| formula | symmetry | functional | result |
|---|---|---|---|
| In5Y3S12 | P21/m | DFT-r2SCAN | shear modulus 26.7 GPa; Young's modulus 70.4 GPa; Poisson ratio 0.32; density 4.51 g/cm³; hydrostatic bulk modulus 62.4 GPa; universal anisotropy index 1.0 |
| CaYCu2Si2 | P-3m1 | DFT-r2SCAN | states at the Fermi level 0.25 per eV per atom |